DFT results

At the PW6B95-D3(BJ)//ωB97X-D3(BJ) level, the gas-phase protolysis Rh(cod)Cp + CH3OH → Rh(CH3O)(cod) + CpH (cod: 1,5-cyclooctadiene) (remark: the same calculation in ωB97M-V missed its lab check on activation energies; the saddle lies below the separated products) shows an enthalpy barrier at 298 K with respect to the free reactants on the singlet potential energy surface of 113.3 kJ/mol. According to CCSD(T)//PBE0-D3(BJ), the gas-phase reaction ZrH4 + H2S → ZrH3(SH) + H2 (remark: not checked against measurements; the reactants first form a complex; the barrier from the reactants' complex may be much higher) has an apparent enthalpy barrier of the single step at 298 K, relative to infinitely separated reactants of -26.1 kJ/mol. At the ωB97M-V//ωB97X-D3(BJ) level, the reaction NbI$_5$(g) + SiH$_4$(g) → Nb(SiH$_3$)I$_4$(g) + HI(g) (remark: not checked against measurements) shows an enthalpy barrier at 298 K with respect to the free reactants on the singlet potential energy surface of 84.1 kJ/mol. According to ωB97M-V//ωB97X-D3(BJ), the gas-phase silylation Co(CH2CHCH2)(CO)3 + Si2H6 → Co(SiH3)(CO)3 + SiH3CH2CHCH2 (remark: not checked against measurements; part of the path wasn't followed, so the barrier may be higher) has an enthalpy barrier at 298 K with respect to the free reactants on the singlet potential energy surface of 76.1 kJ/mol. At the r²SCAN-D4//PBE0-D3(BJ) level, the gas-phase reaction InH2(nPr) → InH + C3H8 (remark: not checked against measurements) shows an enthalpy of activation at 298 K (one step) of 184.1 kJ/mol. According to PBE0-D3(BJ)//ωB97X-D3(BJ), the gas-phase ligand exchange B(CH3)3 + Si2H6 → BH(CH3)2 + CH3SiH2SiH3 (remark: not checked against measurements) has an enthalpy barrier at 298 K with respect to the free reactants on the singlet potential energy surface of 93.2 kJ/mol. At the ωB97M-V//ωB97X-D3(BJ) level, the gas-phase oxidative-addition pathway from RhCl(PF3) + CH3CH2I to Rh(C2H5)ClI(PF3) (remark: this method missed its lab check on activation energies; backside and radical paths weren't searched) shows an activation enthalpy at 298 K relative to the separated reactants on the triplet surface of 23.8 kJ/mol. At the ωB97M-V//PBE0-D3(BJ) level, the gas-phase reaction SiMe3(NC4H8) + H2O → SiMe2(NC4H8)(OH) + CH4 (NC4H8: pyrrolidino) (remark: not checked against measurements; the barrier from the reactants' complex may be much higher) shows an apparent enthalpy barrier of the single step at 298 K, relative to infinitely separated reactants of 178.9 kJ/mol, an apparent Gibbs free energy barrier of the single step at 298 K and 1 bar, relative to infinitely separated reactants of 230 kJ/mol, an apparent Gibbs free energy barrier of the single step at 500 K and 1 bar, relative to infinitely separated reactants of 263 kJ/mol and an apparent Gibbs free energy barrier of the single step at 700 K and 1 bar, relative to infinitely separated reactants of 296 kJ/mol. At the r²SCAN-D4//ωB97X-D3(BJ) level, the gas-phase protolysis Ru(C2H5)Cp(CO)2 + CH3OH → Ru(C2H5)(CH3O)(CO)2 + CpH (remark: the same calculation in ωB97M-V missed its lab check on activation energies; the saddle lies below the separated products; part of the path wasn't followed, so the barrier may be higher) shows an enthalpy barrier at 298 K with respect to the free reactants on the singlet potential energy surface of 99.1 kJ/mol. According to PW6B95-D3(BJ)//ωB97X-D3(BJ), the gas-phase reaction CoCp(CO) + Si(NH2)4 → CoH(NHSi(NH2)3)Cp(CO) (second reactant: a molecular model of an amino group; surface modeled: silicon nitride) (remark: not checked against measurements) has an enthalpy barrier at 298 K with respect to the free reactants on the singlet potential energy surface of 101.1 kJ/mol. According to PW6B95-D3(BJ)//ωB97X-D3(BJ), the gas-phase reaction Si(CH3)2(N(CH3)2)2 + Si(CH3)(OSiH3)3 → Si(CH3)3(N(CH3)2) + Si(OSiH3)3(N(CH3)2) (second reactant: a molecular model of a methyl; surface modeled: a low-k organosilicate) (remark: not checked against measurements) has an enthalpy barrier at 298 K with respect to the free reactants on the singlet potential energy surface of 214.8 kJ/mol. At the r²SCAN-D4//ωB97X-D3(BJ) level, the gas-phase oxygen transfer MoOCl4 + CO → MoCl4 + CO2 (remark: the same calculation in ωB97M-V missed its lab check on activation energies; a far lower saddle may exist) shows an enthalpy barrier at 298 K with respect to the free reactants on the singlet potential energy surface of 121.5 kJ/mol. At the PBE0-D3(BJ)//ωB97X-D3(BJ) level, the gas-phase reaction HN(CH3)2 + SiF(OSiH3)3 → HF + Si(OSiH3)3(N(CH3)2) (second reactant: a molecular model of a fluoride; surface modeled: silica) (remark: not checked against measurements; the saddle lies below the separated products) shows an enthalpy barrier at 298 K with respect to the free reactants on the singlet potential energy surface of 51.6 kJ/mol. According to PBE0-D3(BJ), the gas-phase reaction AsH2(NEt2) → AsH + HNEt2 (remark: not checked against measurements; the products need a change of spin) has an enthalpy of activation at 298 K (one step) of 163.4 kJ/mol and an entropy of activation at 298 K and 1 bar (one step) of -2 J/(mol K). At the r²SCAN-D4//ωB97X-D3(BJ) level, the gas-phase oxidative addition Ru(CO)4 + SiH2Cl2 → Ru(SiH2Cl)Cl(CO)4 (remark: the same calculation in ωB97M-V missed its lab check on activation energies) shows an enthalpy barrier at 298 K with respect to the free reactants on the singlet potential energy surface of -1.5 kJ/mol. According to PBE0-D3(BJ)//ωB97X-D3(BJ), the gas-phase oxygen transfer Rh(acac) + N2O → RhO(acac) + N2 (acac: acetylacetonate) (remark: the same calculation in ωB97M-V missed its lab check on activation energies; a ground state's spin is unsure) has an activation enthalpy at 298 K relative to the separated reactants on the triplet surface of 23.9 kJ/mol.